DFT results

formula & case & method & interatomic distance from hafnium to the nitrogen atom of the leaving ligand in the reactant [angstrom] & Σ(Wiberg-Mayer bond orders) to the leaving ligand & k_rel (relaxed force constant) of the bond undergoing dissociation [N/m] & sum of Bader atomic charges over the leaving ligand in the reactant [e] & bond snapping energy (electronic, unrelaxed fragments) [kJ mol⁻¹] \\
\hline
gas-phase reaction HfCl(NH2)3 → HfCl(NH2)2 + NH2 & - & PBE0-D3(BJ) & 2.012 & 1.08 & 335 & -0.60 & 469 \\
the gas-phase reaction HfF4(py) → HfF4 + pyridine & py: pyridine & PBE0-D3(BJ) & 2.411 & 0.31 & 91 & 0.09 & 140 \\
gas-phase reaction HfCl(NMe2)3 → HfCl(NMe2)2 + NMe2 & - & PBE0-D3(BJ) & 2.010 & 1.02 & 327 & -0.57 & 419 \\
gas-phase reaction HfCl3(NEtMe) → HfCl3 + NEtMe & - & PBE0-D3(BJ) & 1.966 & 1.12 & 384 & -0.47 & 433 \\
gas-phase reaction Hf(NHiPr)(NMe2)3 → Hf(NMe2)3 + NHiPr & - & PBE0-D3(BJ) & 2.041 & 1.00 & 290 & -0.61 & 437 \\